DFT results

With PBE, we obtain for trigonal magnesium silicon diphosphide [P3m1] a lattice parameter a of 3.888 Å, a length of lattice vector c of 6.633 Å, a density of 2.187 g/cc and an average nearest-neighbor distance of 2.288 Å. When MgSiP2 (chalcopyrite, I-42d) is measured, the density is 2.29 g/cm³ (from lattice constants).